Computed values

## Mg6SbPN2 (P4/mmm)
a calculation of effective masses (r2SCAN on HSE06's structure, without spin-orbit coupling) results
energy separation between the VBM and the opposite-spin valence band edge: 0.00 eV
larger of the average electron and hole effective masses in r2SCAN: 0.41 m_0

## TeO3 (R-3c)
r²SCAN results
static dielectric constant κ: 12.7

## AgSbSeS (F-43m)
r²SCAN results
calculated smallest direct band-gap energy Eg,dir: 1.22 eV

## Hf4CuGe (I422)
r²SCAN results
calculated bandgap: 0.00 eV